Simulation summary

rhombohedral NdGa3(BO3)4 [R32], substitutional cobalt on the gallium site by r2SCAN with HSE06 band edges -> number of unpaired electrons per defect of charge +1 1, number of unpaired electrons per defect of charge 0 0.00, number of unpaired electrons per defect of charge -1 3, number of unpaired electrons per defect of charge -2 2